Calculated properties

- rhombohedral CoCrO$_3$ (cobalt chromium oxide) [R$\bar{3}$, #148]: MACE-MPA-0 (machine-learned potential) shear modulus (VRH average) 85.83 GPa, VRH-averaged elastic modulus E 218.8 GPa, Poisson's ratio (Voigt–Reuss–Hill average) 0.275, polycrystalline longitudinal elastic wave velocity v$_l$ 7.152 km/s, polycrystalline shear wave velocity 3.987 km/s, Debye characteristic temperature from elastic data 618.1 K
- Co3InAl2 [P4/mmm]: HSE06 frequency of the lowest Γ-point optical mode (negative values denote imaginary frequencies) 119.8 cm⁻¹
- CaAl2Ge2 [P-3m1]: rev-vdW-DF2 (remark: without LO-TO splitting) highest phonon wavenumber at q = 0 (without LO–TO splitting) 297 cm⁻¹
- tetragonal ordered Rb$_2$S$_{0.5}$Se$_{0.5}$ [P4/mmm, #123]: HSE06 frequency of the lowest Γ-point optical mode (negative values denote imaginary frequencies) 45.83 cm⁻¹
- tetragonal intermetallic Mg$_4$NiCu [I422, #97]: LDA (remark: doubtful) density of states within about 0.2 eV of the Fermi energy 0.494 states/eV per atom
- Ca6SiGeO2 [Fm-3m]: SevenNet-l3i5 (machine-learned potential) bulk modulus 70 GPa
- orthorhombic ordered ZrWAl$_{0.75}$Ga$_{0.25}$ [Amm2, #38]: SOGGA11 calculated bandgap energy 0.00 eV
- trigonal ordered Zr$_{0.5}$Ti$_{0.5}$SSe [P3m1, #156]: r2SCAN+rVV10 frequency of the lowest Γ-point optical mode (negative values denote imaginary frequencies) 15.65 cm⁻¹
- tetragonal Pb$_4$CaTe$_5$ (lead calcium telluride) [I4/mmm, #139]: HSE06 calculated min. direct gap 1.464 eV
- tetragonal Ti$_3$C$_2$N [I4/mmm, #139]: PBEsol bulk modulus 279 GPa
- Ga4As3Sb [Amm2]: rSCAN (remark: doubtful: it includes the strain energy of another functional's geometry) formation energy per atom -0.36 eV atom⁻¹
- GeSi7 [I-42m], +2% biaxial strain in the (001) plane: r2SCAN a 5.574 angstrom, unit-cell edge length c 10.77 angstrom, theoretical density 2.672 g/cm^3, nearest-neighbor distance averaged over all atoms 2.379 angstrom, shortest Ge–neighbor distance in the first coordination shell 2.418 angstrom, maximum first-shell Ge–neighbour separation r$_{max}$ 2.418 angstrom